Calculated properties

Within DFT (PBEsol), diffusion of the pair of substitutional S and a vacancy on Si sites along the Σ5 (310)[001] symmetric tilt grain boundary in fluorite NiSi2 (remark: not checked against measurements) is found to have a defect segregation energy with respect to bulk NiSi₂ (negative = bound) of -0.93 eV.